Calculated properties

With the RPA on two polymorphs, we obtain for orthorhombic Li2FeF4 (Pbam, #55) a RPA correction to the energy relative to the starting structure of 0.0 meV per atom, an E_RPA − E_RPA(start) of 0.0 meV per atom and a reduction in the energy above the starting structure due to the RPA correction of 0.0 meV per atom. With r2SCAN, we obtain for monoclinic Sc2Fe3Si3 (P21/m, #11) a mass per unit volume of 4.82 g/cm^3, an energy above the lowest-energy combination of other phases of 120 meV per atom, an atomization energy per atom of 4.97 eV per atom and a total DOS at the Fermi energy of 0.53 per eV per atom. Calculations on trigonal Na2Ca2Nb6W3Te3O36 (P-3m1, #164) with r2SCAN yield a mass per unit volume of 5.23 g/cm^3, an energy above the lowest-energy combination of other phases of 99 meV per atom and an atomization energy per atom of 5.70 eV per atom. With r2SCAN, we obtain for tetragonal ZrFe5Ge (P4/nmm, #129) a mass per unit volume of 7.53 g/cm^3, an energy above the lowest-energy combination of other phases of 52 meV per atom, an atomization energy per atom of 4.91 eV per atom and a total DOS at the Fermi energy of 0.69 per eV per atom. Calculations on rhombohedral Ti6Fe7Zn5 (R-3m, #166) with r2SCAN yield a formation energy of -0.23 eV per atom. With r²SCAN+rVV10, we obtain for monoclinic YRu3P4 (P21/c, #14) (NM calculation) a cell volume per atom of 15.2 Å^3/atom. With r2SCAN, we obtain for orthorhombic W5MnIr6 (Pmm2, #25) a shear modulus of elasticity of 171 GPa and an elastic modulus of 436 GPa. Calculations on trigonal ScIn2N3 (P3m1, #156) with r2SCAN yield a mass per unit volume of 6.20 g/cm^3, an energy above the lowest-energy combination of other phases of 102 meV per atom, an atomization energy per atom of 4.56 eV per atom and a total DOS at the Fermi energy of 0.06 per eV per atom. With r2SCAN, we obtain for hexagonal VCr2P3 (P63/mcm, #193) a formation energy of -0.65 eV per atom. With HSE06+D3, we obtain for cubic Mn5S8 (F-43m, #216) a calculated energy gap of 0.00 eV. With r2SCAN, we obtain for Ca4SiO2 (I4/mmm) a mass per unit volume of 2.64 g/cm^3, an energy above the lowest-energy combination of other phases of 131 meV per atom and an atomization energy per atom of 4.63 eV per atom. Calculations on GaGe2Bi (I-42d) with r²SCAN+rVV10 yield a formation energy of 0.11 eV per atom. With r2SCAN, we obtain for tetragonal RbNbO3 (P4mm, #99) a formation energy of -2.71 eV per atom. Calculations on Y7B3 (R-3m) with r2SCAN yield a site magnetic moment (max.) of 0.48 μ_B, a magnetization of 0.09 T and a spin polarization ratio at the Fermi energy (absolute value) of 4 %. Calculations on hexagonal Cs5Rb19Te12 (P-62m, #189) with PBEsol yield a mass per unit volume of 3.68 g/cm^3. With r2SCAN, we obtain for Co4Ge (I4/m) a net magnetic moment μ of 1.39 μB/atom. Calculations on the (11-22) surface of Li2NiMo3N6 (P63/mcm) with r2SCAN yield an E_surf of 1.75 J m-2. With r²SCAN+rVV10, we obtain for orthorhombic Y3RuSb4 (Pbcm, #57) a mass per unit volume of 6.69 g/cm^3, an energy above the lowest-energy combination of other phases of 72 meV per atom, an atomization energy per atom of 4.90 eV per atom and a total DOS at the Fermi energy of 0.32 per eV per atom. Calculations on CsNa2YBi2 (P-3m1) with r2SCAN yield a cell volume per atom of 36.1 Å^3/atom. With r2SCAN, we obtain for hexagonal ScHfFe6 (P-6m2, #187) a formation energy of -0.12 eV per atom. Calculations on tetragonal Re2RuZn2P3 (I4mm, #107) with r²SCAN+rVV10 yield a mass per unit volume of 10.44 g/cm^3, an energy above the lowest-energy combination of other phases of 228 meV per atom, an atomization energy per atom of 4.76 eV per atom and a total DOS at the Fermi energy of 0.25 per eV per atom. With r²SCAN+rVV10, we obtain for monoclinic Ru3P4 (P21/m, #11) a net magnetic moment μ of 0.00 μB/atom. Calculations on rhombohedral ScNiZn3Bi4 (R3m, #160) with r²SCAN+rVV10 yield a mass per unit volume of 8.90 g/cm^3, an energy above the lowest-energy combination of other phases of 194 meV per atom, an atomization energy per atom of 2.80 eV per atom and a total DOS at the Fermi energy of 0.47 per eV per atom. With r2SCAN, we obtain for the (111) face of orthorhombic ordered Sn0.75Ge0.25 (Pmma, #51) an E_surf of 0.69 J m-2.